With rev-vdW-DF2 with HSE06 band edges, we obtain for interstitial Al in anatase TiO2 (space group I41/amd) (with the pure elements as reservoirs) (remark: a lower state may be missing; not checked against measurements) a formation energy for EF in the middle of the band gap of -6.43 eV and a defect charge state q (EF at midgap) of 3 e.